DFT results

Task: estimate the HSE06 on r2SCAN geometries result for an O atom (bonded to 2 Ga and 1 Zn; 3.11 Å from the defect) at an O vacancy (charge 0; the missing O was bonded to 2 Ga and 1 Zn; nearest metals Ga at 1.4 Å, Ga at 1.6 Å, Zn at 2.4 Å, Ga at 3.1 Å and Ga at 3.3 Å) in amorphous Ga-Zn mixed oxide with a molar Ga-to-Zn ratio of 2:1 (remark: such values missed their lab check; a learned potential made the glass).
Answer: C_Q(¹⁷O) 4.29 MHz

Q: What does DFT (r2SCAN) give for an O atom (bonded to 3 Ga; 2.49 Å from the defect) at an O vacancy with one H 4.0 Å away (charge +1; as H on metal; the missing O was bonded to 3 Ga; the metals nearest to the vacant site are Ga at 1.7 Å, Ga at 2.1 Å, Ga at 2.4 Å, Ga at 3.0 Å and Ga at 3.4 Å) in amorphous Ga-Zn oxide (Ga:Zn = 5:1) (remark: such values missed their lab check; a learned potential made the glass; includes a lasting rearrangement of the glass)?
A: The C_Q(¹⁷O) is 3.63 MHz and the η (EFG) is 0.40.

Q: What does DFT (r2SCAN) give for an O atom (bonded to 1 In and 2 Ga; 2.87 Å from the defect) at interstitial H (charge +1; as a hydroxyl; nearest metals Ga at 2.2 Å, Ga at 2.4 Å, Ga at 2.7 Å, Ga at 2.7 Å and Ga at 2.8 Å) in amorphous In-Ga mixed oxide with a molar In-to-Ga ratio of 1:2 (remark: such values missed their lab check; a learned potential made the glass; includes a lasting rearrangement of the glass)?
A: The C_Q(¹⁷O) is 5.20 MHz and the η (EFG) is 0.66.

Q: What does HSE06 on r2SCAN geometries give for an O atom (bonded to 4 In; 3.70 Å from the defect) at an O vacancy holding one H (charge -1; as H on metal; the missing O was bonded to 3 In; nearest metals In at 1.9 Å, In at 2.0 Å, In at 2.7 Å, Zn at 3.0 Å and Zn at 3.1 Å) in amorphous In-Zn mixed oxide with a molar In-to-Zn ratio of 2:1 (remark: such values missed their lab check; a learned potential made the glass; it may ionize in a larger cell; metals trap two of the electrons, and in HSE06 such forms are almost never as stable as charge +1)?
A: The C_Q(¹⁷O) is 2.64 MHz.

Task: estimate the DFT (r2SCAN) result for an O atom (bonded to 4 In; to 3 In and 1 Ga without the defect; 3.62 Å from the defect) at an O vacancy holding one H (charge +1; as H on metal; the missing O was bonded to 3 In; nearest metals In at 2.2 Å, In at 2.5 Å, In at 2.6 Å, In at 2.8 Å and Ga at 3.0 Å) in amorphous In-Ga mixed oxide with a molar In-to-Ga ratio of 3:1 (remark: such values missed their lab check; a learned potential made the glass).
Answer: C_Q(¹⁷O) -2.21 MHz and η (EFG) 0.06

Task: estimate the HSE06 on r2SCAN geometries result for an O atom (bonded to 2 In, 1 Ga and 1 Zn; to 2 In and 1 Ga without the defect; 3.72 Å from the defect) at interstitial H (charge +1; as a hydroxyl; nearest metals Ga at 2.4 Å, Ga at 2.5 Å, Ga at 2.6 Å, In at 2.8 Å and Zn at 2.8 Å) in amorphous phase of In-Ga-Zn-O with 2:3:1 cation stoichiometry (remark: such values missed their lab check; a learned potential made the glass).
Answer: C_Q(¹⁷O) 3.99 MHz

Q: What does HSE06 on r2SCAN geometries give for an O atom (bonded to 1 In and 2 Ga; 3.68 Å from the defect) at interstitial H (charge -1; as a hydroxyl; nearest metals Ga at 2.3 Å, Ga at 2.6 Å, In at 2.7 Å, Ga at 2.8 Å and Ga at 3.1 Å) in amorphous In-Ga oxide (In:Ga = 1:5) (remark: such values missed their lab check; a learned potential made the glass; metals trap two of the electrons, and in HSE06 such forms are almost never as stable as charge +1)?
A: The C_Q(¹⁷O) is 5.03 MHz.

Q: What does DFT (r2SCAN) give for an O atom (of a hydroxyl; neighbours Zn at 1.97 Å (which has 4 O), Zn at 2.06 Å (3 O), Zn at 2.36 Å (5 O); H at 0.984 Å; 0.98 Å from the defect) at interstitial H (charge -1; as a hydroxyl; nearest metals Zn at 2.5 Å, Zn at 2.6 Å, Zn at 2.7 Å, Zn at 2.8 Å and Zn at 2.9 Å) in amorphous Ga-Zn mixed oxide with a molar Ga-to-Zn ratio of 1:5 (remark: such values missed their lab check; a learned potential made the glass; metals trap two of the electrons, and in HSE06 such forms are almost never as stable as charge +1; includes a lasting rearrangement of the glass)?
A: The C_Q(¹⁷O) is -5.62 MHz and the η (EFG) is 0.52.

Task: estimate the HSE06 on r2SCAN geometries result for an O atom (bonded to 2 In and 2 Zn; 2.36 Å from the defect) at interstitial H (charge -1; as a hydroxyl; nearest metals Zn at 2.3 Å, Zn at 2.4 Å, Ga at 2.6 Å, In at 2.6 Å and In at 3.0 Å) in amorphous In-Ga-Zn oxide (In:Ga:Zn = 1:3:2) (remark: such values missed their lab check; a learned potential made the glass; metals trap two of the electrons, and in HSE06 such forms are almost never as stable as charge +1).
Answer: C_Q(¹⁷O) -1.82 MHz

Task: estimate the LAK on r2SCAN geometries result for an O atom (bonded to 4 Zn; 3.17 Å from the defect) at an O vacancy holding one H (charge -1; as H on metal; the missing O was bonded to 2 In and 2 Zn; nearest metals Zn at 1.8 Å, In at 1.9 Å, In at 1.9 Å, Zn at 2.5 Å and Zn at 3.1 Å) in amorphous phase of In-Ga-Zn-O with 5:1:6 cation stoichiometry (remark: such values missed their lab check; a learned potential made the glass; the structure isn't a minimum in HSE06; metals trap two of the electrons, and in HSE06 such forms are almost never as stable as charge +1).
Answer: C_Q(¹⁷O) -1.84 MHz

Task: estimate the HSE06 on r2SCAN geometries result for an O atom (bonded to 3 In and 1 Zn at 2.02 to 2.30 Å) in amorphous In-Zn oxide (In:Zn = 5:1) (defect-free, quenched sample 5) (remark: such values missed their lab check; a learned potential made the glass).
Answer: C_Q(¹⁷O) -2.45 MHz

Task: estimate the HSE06 on r2SCAN geometries result for an O atom (bonded to 2 In and 2 Zn at 1.88 to 2.23 Å) in amorphous In-Zn mixed oxide with a molar In-to-Zn ratio of 1:1 (defect-free, quenched sample 6) (remark: such values missed their lab check; a learned potential made the glass).
Answer: C_Q(¹⁷O) -1.35 MHz

Q: What does DFT (r2SCAN) give for an O atom (bonded to 2 In and 1 Ga; 2.66 Å from the defect) at interstitial H (charge -1; as H on metal; nearest metals In at 1.7 Å, Ga at 2.4 Å, Ga at 2.9 Å, In at 2.9 Å and In at 3.2 Å) in amorphous In-Ga-Zn oxide (In:Ga:Zn = 3:1:1) (remark: such values missed their lab check; a learned potential made the glass; usually not the lowest form at this charge)?
A: The C_Q(¹⁷O) is 5.53 MHz and the η (EFG) is 0.69.

Q: What does HSE06 on r2SCAN geometries give for an O atom (bonded to 3 In and 1 Zn; 3.01 Å from the defect) at an O vacancy (charge +2; the missing O was bonded to 2 In and 2 Zn; nearest metals Zn at 2.3 Å, Zn at 2.4 Å, In at 2.5 Å, In at 2.6 Å and Zn at 2.9 Å) in amorphous In-Zn mixed oxide with a molar In-to-Zn ratio of 1:3 (remark: such values missed their lab check; a learned potential made the glass)?
A: The C_Q(¹⁷O) is 2.61 MHz.

Q: What does DFT (r2SCAN) give for an O atom (bonded to 2 In and 2 Ga; to 2 In and 1 Ga without the defect; 3.28 Å from the defect) at an O vacancy holding two H (charge 0; as two H on metals; the missing O was bonded to 2 In, 1 Ga and 1 Zn; nearest metals Zn at 1.7 Å, Ga at 2.0 Å, In at 2.8 Å, In at 2.8 Å and In at 3.2 Å) in amorphous phase of In-Ga-Zn-O with 3:2:1 cation stoichiometry (remark: such values missed their lab check; a learned potential made the glass; includes a lasting rearrangement of the glass)?
A: The C_Q(¹⁷O) is -1.79 MHz and the η (EFG) is 0.66.

Q: What does LAK on r2SCAN geometries give for an O atom (bonded to 1 In and 3 Ga; 3.70 Å from the defect) at interstitial H (charge -1; as H on metal; nearest metals Ga at 1.5 Å, Ga at 2.6 Å, Ga at 2.6 Å, In at 2.9 Å and Zn at 3.2 Å) in amorphous phase of In-Ga-Zn-O with 1:4:1 cation stoichiometry (remark: such values missed their lab check; a learned potential made the glass; usually not the lowest form at this charge; includes a lasting rearrangement of the glass)?
A: The C_Q(¹⁷O) is -2.44 MHz.

Task: estimate the HSE06 on r2SCAN geometries result for an O atom (bonded to 2 In, 1 Ga and 1 Zn at 1.92 to 2.18 Å) in amorphous In-Ga-Zn oxide (In:Ga:Zn = 1:2:1) (defect-free, quenched sample 7) (remark: such values missed their lab check; a learned potential made the glass; the sign means little, as η is near 1).
Answer: C_Q(¹⁷O) 1.69 MHz

Q: What does HSE06 on r2SCAN geometries give for an O atom (bonded to 2 In and 1 Ga; 3.53 Å from the defect) at an O vacancy holding two H (charge 0; as one H on metal and a hydroxyl; the missing O was bonded to 3 In; nearest metals In at 2.0 Å, In at 2.2 Å, In at 2.3 Å, Zn at 3.0 Å and In at 3.2 Å) in amorphous InGaZnO4 (remark: such values missed their lab check; a learned potential made the glass; includes a lasting rearrangement of the glass)?
A: The C_Q(¹⁷O) is 5.76 MHz.

Task: estimate the DFT (r2SCAN) result for an O atom (bonded to 3 In and 1 Zn at 2.01 to 2.24 Å) in amorphous phase of In-Ga-Zn-O with 2:1:2 cation stoichiometry (defect-free, quenched sample 6) (remark: such values missed their lab check; a learned potential made the glass; the sign means little, as η is near 1).
Answer: C_Q(¹⁷O) -2.35 MHz and η (EFG) 0.92

Task: estimate the HSE06 on r2SCAN geometries result for an O atom (bonded to 3 Ga at 1.81 to 2.01 Å) in Ga2O3 with an amorphous structure (defect-free, quenched sample 6) (remark: such values missed their lab check; a learned potential made the glass).
Answer: C_Q(¹⁷O) 5.58 MHz

Q: What does HSE06 on r2SCAN geometries give for an O atom (bonded to 3 In; 2.97 Å from the defect) at an O vacancy holding one H (charge -1; as H on metal; the missing O was bonded to 2 In and 1 Ga; nearest metals Ga at 1.5 Å, In at 2.0 Å, In at 2.6 Å, In at 3.2 Å and Ga at 3.2 Å) in amorphous In-Ga mixed oxide with a molar In-to-Ga ratio of 2:1 (remark: such values missed their lab check; a learned potential made the glass; it may ionize in a larger cell; metals trap two of the electrons, and in HSE06 such forms are almost never as stable as charge +1)?
A: The C_Q(¹⁷O) is 4.89 MHz.

Q: What does DFT (r2SCAN) give for an O atom (bonded to 3 In and 1 Zn at 1.98 to 2.27 Å) in amorphous phase of In-Ga-Zn-O with 2:1:3 cation stoichiometry (defect-free, quenched sample 5) (remark: such values missed their lab check; a learned potential made the glass)?
A: The C_Q(¹⁷O) is -2.59 MHz and the η (EFG) is 0.60.

Q: What does HSE06 on r2SCAN geometries give for an O atom (bonded to 1 In and 3 Zn; 2.57 Å from the defect) at interstitial H (charge +1; as a hydroxyl; nearest metals Zn at 2.4 Å, Zn at 2.6 Å, Zn at 2.6 Å, Zn at 2.8 Å and Zn at 2.9 Å) in amorphous In-Zn mixed oxide with a molar In-to-Zn ratio of 1:5 (remark: such values missed their lab check; a learned potential made the glass; includes a lasting rearrangement of the glass)?
A: The C_Q(¹⁷O) is 2.29 MHz.

Q: What does DFT (r2SCAN) give for an O atom (bonded to 4 In; 3.86 Å from the defect) at interstitial H (charge -1; as a hydroxyl; nearest metals In at 2.3 Å, In at 2.6 Å, In at 2.7 Å, In at 2.9 Å and In at 3.0 Å) in In2O3 with an amorphous structure (remark: such values missed their lab check; a learned potential made the glass; metals trap two of the electrons, and in HSE06 such forms are almost never as stable as charge +1; includes a lasting rearrangement of the glass)?
A: The C_Q(¹⁷O) is -1.83 MHz and the η (EFG) is 0.59.

Task: estimate the DFT (r2SCAN) result for an O atom (neighbours Ga at 1.81 Å (which has 4 O), Zn at 1.91 Å (4 O), Zn at 1.96 Å (4 O); 2.28 Å from the defect) at an O vacancy (charge +2; the missing O was bonded to 2 Ga and 1 Zn; nearest metals Ga at 2.0 Å, Ga at 2.1 Å, Zn at 2.1 Å, Ga at 2.2 Å and Ga at 3.2 Å) in amorphous Ga-Zn mixed oxide with a molar Ga-to-Zn ratio of 1:1 (remark: such values missed their lab check; a learned potential made the glass; includes a lasting rearrangement of the glass; the sign means little, as η is near 1).
Answer: C_Q(¹⁷O) 4.80 MHz and η (EFG) 0.91

Task: estimate the LAK on r2SCAN geometries result for an O atom (bonded to 1 In and 3 Zn; 3.05 Å from the defect) at an O vacancy (charge 0; the missing O was bonded to 2 In and 1 Zn; nearest metals In at 1.6 Å, Zn at 1.6 Å, In at 2.1 Å, Zn at 2.9 Å and Zn at 3.2 Å) in amorphous In-Zn oxide (In:Zn = 1:2) (remark: such values missed their lab check; a learned potential made the glass).
Answer: C_Q(¹⁷O) -1.93 MHz